Q: What does PET-OMAD-S (machine-learned potential) give for the Nb-Ti-Mo compound NbTi₂Mo₃ in Amm2, no. 38?
A: The formation energy is -0.06 eV per atom.

Q: What does PBEsol give for FeCo3Pd2 in P2/m?
A: The longitudinal sound speed in the polycrystalline material is 5.521 km s⁻¹, the polycrystalline transverse sound velocity is 2.697 km s⁻¹ and the Debye temperature from elastic wave velocities is 392.4 K.

Task: estimate the TASK result for the cesium sodium indium chloride Cs₂NaInCl₄ in P2/m, no. 10.
Answer: calculated band gap Eg 4.60 eV

Task: estimate the LDA result for ordered Hf₀.₂₅Ti₀.₇₅N in I4/mmm, no. 139.
Answer: N(E) within ~0.2 eV of EF 0.418 states/eV per atom

Task: estimate the M11 result for BeCd₂SSe₂ in P3m1, no. 156.
Answer: calculated band gap Eg 5.08 eV

Q: What does r2SCAN give for Rb2Te5 in C2/m?
A: The calculated band gap Eg is 0.59 eV.

Q: What does PBEsol give for the calcium yttrium fluoride CaY₂F₈ in C2/m, no. 12?
A: The static relative permittivity is 7.9.

Q: What does PET-OMat-S (machine-learned potential) give for MoCrB2 in Amm2?
A: The softest optical mode frequency at q = 0 (negative if unstable) is 240.2 cm⁻¹.